Calculated properties

compound	symmetry	system	method	remark	result
reaction Rh(cod)* + O* → Rh(cyclo[CH2CH2CHCHCH2CHCHCH])* + OH* on Rh(100)	-	cod: 1,5-cyclooctadiene	optB88-vdW//rev-vdW-DF2	the same calculation in rev-vdW-DF2 missed its lab check	energy barrier measured from the isolated adsorbed reactants 1.11 eV
diamond-cubic Ge	Fd-3m	Bi on Ge's site next to P on Ge's site, at the measured lattice, charge +1, spin 1/2, about Cs symmetry, nucleus: Ge with 4 Ge at 2.44 to 2.45 Å, 10.46 Å from the atom with the most spin, mean of 2 alike	DD-PBE0 on HSE06 geometries	this charge is never the stable one; the isotropic part lacks core polarization	isotropic hyperfine coupling A_iso of the ⁷³Ge nucleus -12.0 MHz; ⁷³Ge dipolar hyperfine constant T (A∥ = a_iso + 2T) -0.36 MHz